| crystal | system | method | remark | initial-state In 3d core-level binding-energy shift relative to the perfect crystal, averaged over 6 atoms 3.3 Å from the defect center [eV] | initial-state In 3d core-level binding-energy shift relative to the perfect crystal, averaged over 3 atoms 3.8 Å from the defect center [eV] |
|---|---|---|---|---|---|
| c-In2O3 | arsenic at the indium position, +2 charge state, on the 6-fold coordinated In site (In–O = 2.18 Å) | r2SCAN meta-GGA | such values missed their lab check, which had only other elements | 0.86 | 0.71 |